DFT results

1. Cd2Hg2Zn3Te7 (Cm), neutral Te vacancy (site 5 of 7), 42-atom cell, from the pure elements: r2SCAN defect formation enthalpy ΔHf 1.72 eV
2. TiMo3S5Se3 (Cm, no. 8), As_Se defect (site 2 of 3), 1 in 6: rVV10 ΔE_sub 1.39 eV